DFT results

Compound & System & Functional & Mean Born effective charge of nitrogen at right angles to the c axis [e] & Z*33(N), mean, with axis 3 along c [e] \\
\hline
wurtzite AlN alloyed with Ca and Si at 16.7% and 16.7% of the cation sites, respectively & (0001) growth plane, +2% biaxial strain, disorder represented by a single quasi-random Al32Ca8Si8N48 supercell & r2SCAN+rVV10 & -2.61 & -2.71 \\